one HF molecule on free-standing monolayer 1H-WSe2 with two Se vacancies, one in each face and as close as they can be / RPBE-D3(0) on r2SCAN+rVV10 geometries (remark: r2SCAN+rVV10 missed its lab check on the few such cases measured; the molecule can also react with the sheet) / Ead at the equilibrium physisorption distance (negative means bound): -0.400 eV
AlMe2Cl adsorbed on hydroxylated monoclinic ZrO2(001), with 7.5 bridging OH per nm², molecular adsorbate, areal density 0.93 nm⁻² / ωB97M-V//r2SCAN+rVV10 (remark: not checked against measurements) / Ead with ½ E([AlMe2Cl]2) as the gas-phase reference: -1.58 eV
Al-adatom-stabilized clean AlN(0001)-(2×2) surface, reaction InCH3(g) → InCH3* (adsorption of a growth species), lateral cell area of 1.00 nm² / rev-vdW-DF2//r2SCAN+rVV10 (remark: not checked against measurements) / adsorbate binding energy Eb (negative if bound): -2.27 eV
adatom of hydrogen on the CoSi2(110) surface terminated by a mixed cobalt–silicon layer, 1.2 × 10¹⁴ H atoms/cm², lowest-energy position / RPBE on rescaled rev-vdW-DF2 geometries (remark: the same calculation in rev-vdW-DF2 missed its lab check on pure metals) / adsorption energy of H relative to ½ H2(g) (negative = exothermic): -0.12 eV
adsorbed AlCl3 on clean anatase-TiO2(101), molecular adsorbate, areal density 0.86 nm⁻² / rev-vdW-DF2//r2SCAN+rVV10 (remark: not checked against measurements) / adsorption energy relative to ½ Al2Cl6: -1.73 eV
AlMe3 adsorbed on bare Si(111), with adatoms and rest atoms (2×2), coverage 0.65 per nm², intact / r2SCAN+rVV10 (remark: this method missed its lab check; at best metastable, as a reacted form is lower in r2SCAN+rVV10) / adsorption energy with respect to half a free trimethylaluminium dimer: -0.59 eV
AlCl3/β-Mo2N(001) (clean surface), molecular adsorbate, areal density 0.69 nm⁻² / r2SCAN+rVV10 (remark: this method missed its lab check; the surface is metastable, as it has a lower form) / adsorption energy relative to ½ Al2Cl6: -2.60 eV
AlMe2Cl adsorbed on hydroxylated β-Ga2O3(010), with 5.8 terminal OH and 5.8 bridging OH per nm², molecular adsorbate, areal density 0.73 nm⁻² / r2SCAN+rVV10 (remark: not checked against measurements) / Ead with ½ E([AlMe2Cl]2) as the gas-phase reference: -1.32 eV
adatom of nitrogen on the IrAl(110) surface terminated by a mixed aluminum–iridium layer, 2.0 × 10¹⁴ N atoms/cm², lowest-energy position / rev-vdW-DF2 (remark: this method missed its lab check on pure metals) / energy change on dissociating gaseous NH3 into one N adatom and 3/2 H2(g) (negative if energy is released): 1.08 eV
AlMe3 adsorbed on bare Ti(0001), molecular adsorbate, areal density 0.84 nm⁻² / r2SCAN+rVV10 (remark: this method missed its lab check; the slab's magnetism is unchecked; the slab's magnetism is probably much exaggerated; at best metastable, as a reacted form is lower in r2SCAN+rVV10) / adsorption energy with respect to half a free trimethylaluminium dimer: -1.81 eV
isolated Cl2 molecule on a freestanding monolayer of hexagonal BN with a four-atom nanopore (one nitrogen atom and its three neighbors missing) whose 6 rim atoms are replaced by oxygen / HSE06-D3(BJ) on r2SCAN+rVV10 geometries (remark: r2SCAN+rVV10 missed its lab check on the few such cases measured) / Ead at the equilibrium physisorption distance (negative means bound): -0.249 eV / adsorption energy in the well inside the pore (vs. free gas, negative if bound): 1.29 eV
atomic F on the stepped Mo(321) surface, 1.8 × 10¹⁴ F atoms/cm², lowest-energy position / rev-vdW-DF2 (remark: this method missed its lab check on pure metals) / adsorption energy (F taken from gaseous HF minus ½ H2, negative if exothermic): -1.96 eV